DFT results

HISS gives B on Be's site in wurtzite BeO (space group P63mc) (net spin 0 μB at charge +1 and 1 μB at charge 0) (remark: one charge is never the lowest (negative U); one vibration describes it poorly; such values missed their lab check) a S (q = +1, from the q = 0 geometry) of 35, an effective vibrational quantum ħΩ at charge +1 along the generalized coordinate Q between charge states +1 and 0 of 111 meV, an effective vibrational quantum ħΩ at charge 0 along the generalized coordinate Q between charge states +1 and 0 of 75 meV and a full width at half maximum of the emission band at 0 K for hole capture at charge 0 of 1.00 eV.

ωB97X-D3(BJ) gives the reactant complex of the gas-phase reaction MoCp2 + Si(OH)2(OSiH3)2 → MoH(OSi(OH)(OSiH3)2)Cp2 (triplet; second reactant: a molecular model of a geminal silanol; surface modeled: silica) an entropy with respect to the infinitely separated reactants (298 K, 1 bar) of -178.7 J/(mol K), a sum of Hirshfeld charges on the atoms of the first reactant of 0.09 e and an integrated spin density on the atoms of reactant 1 of 1.96.

LAK on r2SCAN geometries gives an O atom (bonded to 1 In and 2 Ga; 2.95 Å from the defect) at an O vacancy with one H 3.2 Å away (charge -1; as H on metal; the missing O was bonded to 2 In, 1 Ga and 1 Zn; the metals nearest to the vacant site are Ga at 1.5 Å, In at 1.9 Å, In at 2.1 Å, Ga at 3.7 Å and In at 3.8 Å) in amorphous In-Ga-Zn oxide (In:Ga:Zn = 4:1:1) (remark: such values missed their lab check; a learned potential made the glass; it may ionize in a larger cell; metals trap two of the electrons, and in HSE06 such forms are almost never as stable as charge +1; includes a lasting rearrangement of the glass) a C_Q (e²qQ/h) of ¹⁷O of 4.80 MHz.

PBEsol (partly with r2SCAN force constants) + T-matrix and Boltzmann transport predicts that substitutional Ir (IrGe) in diamond-cubic germanium (neutral charge state, 1 unpaired electron, defect concentration 1 × 10²⁰ cm⁻³) (remark: the same calculation in r2SCAN missed its lab check; leaves out scattering by the defect's spin or reorientation; from a small supercell, whose images affect the defect strongly; the host's gap nearly or wholly closes in this functional; sensitive to a small gap between the defect's levels) has a κL (300 K, defect mass perturbation only) of 34.4 W/m·K and a κ_lat at 300 K with the defect modeled as a pure force-constant perturbation of 29.6 W/m·K.

r2SCAN+rVV10//rev-vdW-DF2 gives the reaction Ti(CH3)Cl3* + H* → Ti(CH3)Cl2* + HCl* on N/Ti-terminated TiN(100) (remark: the same calculation in rev-vdW-DF2 missed its lab check; freeing the products takes more than this barrier; the path's real top is probably higher; only an estimate, as no saddle converged; a reactant or product has no intact minimum) an activation energy Ea (reference: reactants adsorbed separately) of 2.46 eV.

HSE06-D3(BJ)//r2SCAN+rVV10 gives the etch step *Al + *OH + HCl(g) + H2O(g) → *Al-Cl + H2O(g) + H2O(g) (HCl turning OH into H2O, with H2O as the proton's relay) on alpha-Al2O3(1-102) bearing 4.1 terminal OH/nm² and 4.1 bridging OH/nm² (in-plane cell area of 1.22 nm²) (remark: the path is probably at a poor site) a calculated band gap Eg of the thin slab after reaction (surface states included, any gas-phase product removed) of 5.85 eV, a highest occupied orbital energy ε_HOMO of the slab relative to E_vac (post-step, any volatile product removed) of -7.55 eV and a lowest unoccupied energy level of the slab relative to vacuum after the reaction step and removal of any gaseous product of -1.70 eV.

HSE06 + transition-state theory with r2SCAN prefactors predicts that H interstitial in low-density amorphous InGaZnO4 (5.53 g/cm³) (avg. over sites) (remark: a learned potential made the glass; not checked against measurements; only 11 of 32 sites gave a value; in r2SCAN it would probably ionise first at some sites; a larger cell would probably lower r2SCAN's barrier at some sites) has a log₁₀ Γ (Γ in s⁻¹), minimum-barrier hop from metal-bonded H to hydroxyl, charge -1, T = 100 °C of -0.4.

RPBE at r2SCAN's lattice predicts that the complex formed by F substituting for O and the H interstitial (F_O–H_i) in alpha-tin monoxide (space group P4/nmm) (charge 0, C2 but nearly C2v symmetry, local vibrational mode: the 2nd highest of 3) has a harmonic vibrational frequency of 704 cm^-1.

DFT-PBEsol predicts that Ho-doped polar orthorhombic Hf0.5Zr0.5O2 (Pca2₁) with Ho on 12.5% of cation sites and charge-compensating vacancies on 3.12% of O sites (fully relaxed, single Hf14Zr14Ho4O62 SQS) (remark: not checked against measurements) has an a-axis lattice constant of 5.247 Å, a b-axis lattice parameter of 5.072 Å and a cell parameter c of 5.118 Å.

DFT-PBEsol predicts that a lone Ir adatom on 1.5% biaxially compressed Al(111) (remark: not checked against measurements) has a minimum activation energy for surface diffusion by hopping of 0.248 eV and an activation energy for adatom exchange with a surface atom of 0.553 eV.

PBEsol on r2SCAN geometries predicts that Rh migration by the vacancy mechanism in IrSi (space group Pnma) (starting from Rh on Si's site and a vacancy of Si, whose lowest pair has Rh moved to Ir's site, axes b < a < c) (remark: not checked against measurements; the host rearranges differently round the pair and the lone vacancy) has a vacancy–solute binding energy, positive for attraction of 0.58 eV.

r2SCAN-D4/SMD//B3LYP-D4 with 12 explicit outer waters predicts that the ligand-exchange equilibrium [Sb(OH)6]⁻ + H4SiO4 ⇌ [Sb(H3SiO4)(OH)5]⁻ + H2O in water (ligand, in any protonation state: silicate) (remark: not checked against measurements, and ωB97M-V/SMD's mean absolute error on binding constants is 2.5 log units) has a decimal logarithm of the equilibrium constant K at 25 °C of 1.2.

LC-ωPBE-D3(BJ)/SMD//B3LYP-D4 predicts that acid hydrolysis of the Si–O bond in the SiO2 cluster model Si(OSiH3)F2-OSiH3 by aqueous H3O⁺ (microsolvated with 1 extra H2O, 1 mol·L⁻¹ etchant, associative (via adduct)) (remark: this method missed its lab check; with so few waters the separated reactants lie too high, so the etchant seems too reactive) has a free energy of the pre-reaction complex with respect to the isolated reactants at 25 °C of 39.8 kJ/mol, a Gibbs free energy of the first intermediate (adduct) relative to the separated reactants at 25 °C of 88.5 kJ/mol, a Gibbs free energy of the second transition state (H transfer) relative to the separated reactants at 25 °C of 104.3 kJ/mol, a relative Gibbs energy of the adduct INT2 (25 °C, separated reactants as zero) of 89.4 kJ/mol, a ΔG(INT3, adduct) vs. separated reactants at 25 °C of 89.8 kJ/mol and a free energy of the H-transfer transition state TS3 relative to the isolated reactants at 25 °C of 102.4 kJ/mol.

HSE06 ΔSCF on r2SCAN geometries predicts that a Zn atom (neighbours O at 1.94, 1.99, 2.01, 2.04 and 2.41 Å; nearest metal Ga at 2.77 Å; 3.93 Å from the defect) at interstitial H (charge +1; as a hydroxyl; nearest metals Ga at 2.5 Å, Ga at 2.6 Å, Ga at 2.6 Å, Ga at 2.7 Å and Ga at 3.3 Å) in amorphous Ga-Zn-O with Ga:Zn = 5:1 (remark: not checked against measurements; a learned potential made the glass; includes a lasting rearrangement of the glass; without the cell's charged background, about 0.2 eV higher per unit of positive charge) has a Zn 2p core-level binding energy shift relative to the Zn average in the defect-free film of -0.48 eV.

DFT-r2SCAN gives interstitial N at the Σ5 (310)[001] symmetric tilt grain boundary in fluorite NiSi2 (one impurity atom per 0.92 nm²) (remark: not checked against measurements; may depend strongly on the coverage; the fracture surfaces are metastable; the cut leaves faces that lie above the crystal's plain ones) a Rice-Wang strengthening energy per solute atom (positive = strengthening, negative = embrittling), solute in its most stable site on either fracture surface of -0.80 eV, a change in ideal work of separation per area, solute in its most stable free-surface site on either side of -0.14 J/m2 and a segregation energy at the free surface for the solute in its preferred site on either fracture surface, zero at an interstitial site in bulk NiSi2 (negative = segregates) of -2.77 eV.

HSE06 on r2SCAN geometries gives an In atom (bonded to 6 O at 2.13 to 2.26 Å) in non-crystalline In–Ga–Zn oxide with [In]:[Ga]:[Zn] = 3:1:1 (pristine, quenched model 6) (remark: such values missed their lab check, which had only other elements; a learned potential made the glass) an indium-115 quadrupolar coupling C_Q of 136 MHz.

optB88-vdW//rev-vdW-DF2 gives HCOOH* dissociation to HCOO* + H* on PF3/Rh(111) with 3.0 PF3 species/nm² (A = 1.01 nm²) (remark: the same calculation in rev-vdW-DF2 missed its lab check on clean surfaces' barriers; the clean surface's value is doubtful) a ΔΔE_TS (covered − clean, each vs. gas phase) of -0.06 eV.

HSE06 on r2SCAN geometries predicts that an O atom (bonded to 1 Ga and 3 Zn at 1.85 to 2.23 Å) in amorphous Ga-Zn-O with Ga:Zn = 1:5 (pristine, quenched model 4) (remark: such values missed their lab check; a learned potential made the glass) has a C_Q (e²qQ/h) of ¹⁷O of 4.01 MHz.

PBEsol on r2SCAN geometries gives substitutional phosphorus on an molybdenum site in a-Mo2C (unweighted average over sites) (remark: not checked against measurements; a learned potential made the glass; some hops differ from the host atom's; sites were chosen for an easy hop of the host's atom) a vacancy binding energy, Eb, with a neighbouring Mo vacancy (positive if attractive) of -0.07 eV.

r2SCAN ΔSCF gives the complex formed by In substituting for Hf and the Li interstitial (In_Hf–Li_i) in monoclinic hafnium oxide (space group P21/c) (charge 0, atom: In with 7 O at 2.14 to 2.44 Å and 1 Li at 2.36 Å, part of the defect) (remark: such values missed their lab check, which had only other elements) an In 3d XPS chemical shift vs. In on the Hf site (q = -1) of 0.33 eV, an initial-state term of ΔEB(In 3d) (reference: In on the Hf site, defect charge -1) of 0.39 eV and a final-state component of the In 3d CLS (vs. In_Hf with q = -1) of -0.06 eV.

HSE06 on r2SCAN geometries gives a Zn atom (bonded to 4 O; 3.62 Å from the defect) at interstitial H (charge -1; as a hydroxyl; nearest metals Zn at 2.6 Å, Zn at 2.7 Å, Zn at 2.9 Å, Ga at 3.0 Å and In at 3.2 Å) in non-crystalline In–Ga–Zn oxide with [In]:[Ga]:[Zn] = 1:3:6 (remark: such values missed their lab check; a learned potential made the glass; it may ionize in a larger cell; metals trap two of the electrons, and in HSE06 such forms are almost never as stable as charge +1) a nuclear quadrupole coupling constant C_Q of ⁶⁷Zn of 11.1 MHz.

DFT-PBEsol gives the band of the Zr-O stretch of OH bonded to Zr (mixed with the bend of OH bonded to Zr; 2 modes per cell) at the reacting site before the step Zr-O-H* + HfCl4 → Zr-O-HfCl3* + HCl (earlier: ZrCl4 binds at O-H and loses Cl as HCl, then H2O replaces the grafted group's Cl with OH, releasing HCl (three times)) on α-cristobalite SiO2(101) with 4.9 single silanols per nm² (1.6 nm² cell) (remark: such values missed their lab check in r2SCAN+rVV10; less sure, as it couples to atoms that were held) a mean harmonic wavenumber weighted by IR intensity of 527 cm^-1.

harmonic transition-state theory on r2SCAN+rVV10//rev-vdW-DF2 predicts that dissociation of adsorbed AlFI2 into AlI2* and F* on Al-terminated NiAl(100) (remark: the same calculation in rev-vdW-DF2 missed its lab check on barriers; an adsorbate has partly split) has a log10(k_rev/s⁻¹) at 300 °C, per site at unit coverages of 7.9.

PBE0-D3(BJ)/SMD//B3LYP-D4 predicts that Si–N bond rupture upon H3PO4 attack on the silicon nitride model compound Si(NH2)3-NH2 in aqueous media (microsolvated by 4 extra waters, 1 mol/L etchant, associative route) (remark: this method missed its lab check; ωB97M-V's Si-N barriers are far below those from measured etch rates) has a Gibbs free energy barrier at 25 °C (largest rise from the reactants or any preceding minimum) of 52.6 kJ/mol and a per-bond log10 TST rate (rate in s⁻¹) for 1 M etchant at T = 25 °C of 3.6.

r2SCAN ΔSCF on r2SCAN+rVV10 geometries predicts that a C atom (in C4H10Al; bonded to 2 H, C and Al; C-C 1.54 Å, C-Al 1.97 Å) of reacted AlEt3 (split into C4H10Al (on O) and C2H5 (on Zn)) on hydroxylated w-ZnO(0001) with a bridging OH coverage of 5.6 nm⁻² (0.92 nm⁻² coverage) (remark: not checked against measurements; the slab has an unscreened polarization field; other products may be lower) has a C 1s BE shift from C bound to 2 H, C and Al in gas-phase TEAl of -2.67 eV, a C 1s core-level shift, initial-state term, relative to C with 2 H, C and Al neighbors in gaseous Al(C2H5)3 of -1.84 eV and a carbon 1s core-level shift, final-state component, relative to C bonded to 2 H, C and Al in gaseous triethylaluminum (TEAl) of -0.83 eV.

r2SCAN+rVV10 predicts that antipolar orthorhombic (Pbca) Hf0.5Zr0.5O2 with Ba on 3.12% of the cation sites and W on 3.12% of the cation sites (stress-free, one quasi-random Hf15Zr15BaWO64 cell) (remark: not checked against measurements) has an energy referenced to the polar Pca21 structure of -20.4 meV per formula unit.

HISS predicts that Tc substituting for Zr (TcZr) in baddeleyite (zirconia) (total magnetic moment 2 μB for q = +1 and 3 μB for q = 0) (remark: the host also self-traps holes; from an extrapolated curve; such barriers missed their lab check, and real ones can be far lower) has a classical hole capture barrier at charge 0 from the configuration coordinate diagram of 0.17 eV.

PW6B95-D3(BJ)//ωB97X-D3(BJ) gives the complex of ZrH2Cl2 with SiH3Cl formed when ZrHCl3 and SiH4 exchange ligands in the gas phase (spin-zero state) (remark: not checked against measurements) a H_rel (298 K, separated reactants as zero) of 88.9 kJ/mol.

ωB97X-D3(BJ) gives the gas-phase protolysis Zr(NH2)3Cl + NH3 → Zr(NH2)4 + HCl a Zr-N distance (new bond, first product) of 2.05 Å, a Mayer bond order (MBO) of the newly formed Zr–N bond in the first product of 0.96, a Hirshfeld partial charge on the Zr atom of the first product of 0.77 e, a r_H–Cl (new bond in product 2) of 1.28 Å and a Mayer bond order of the new H-Cl bond in the second product of 0.99.

RPBE predicts that a lone Mo adatom on stepped Co(0001) at the B step (triangular microfacet) (remark: the same calculation in r2SCAN+rVV10 missed its lab check on metal adatoms) has an adatom binding energy at the foot of the step, relative to the free atom (negative if bound) of -4.064 eV.

ωB97X-D3(BJ) predicts that the complex of Rh(CH3)Cl2 with In(CH3)2Cl formed when RhCl3 and In(CH3)3 exchange ligands in the gas phase (spin-zero state) has a r(Rh–Cl) of the scissile bond of 4.43 Å, a MBO of the Rh–Cl bond that breaks in the reaction of 0.00, a r(In–C) of the scissile bond of 3.10 Å, a MBO of the In–C bond that breaks in the reaction of 0.00, a Rh–C distance (bond formed in the reaction) of 2.00 Å and a Rh-C Mayer bond order (bond formed by the reaction) of 1.08.

DFT-r2SCAN predicts that hydrogen interstitial (H_i) in a-In-W-Zn-O with In:W:Zn = 3:1:2 (q = -1, O–H group with O–In = 2.12, 2.37, 2.38 Å and H···O = 1.66 Å to the next O) (remark: a learned potential made the glass; this method's wavenumbers just missed their lab check) has a ν_O-H (harmonic) of 2967 cm^-1, an O-H bond length of 1.003 Å and a Bader atomic charge of H of 0.62 e.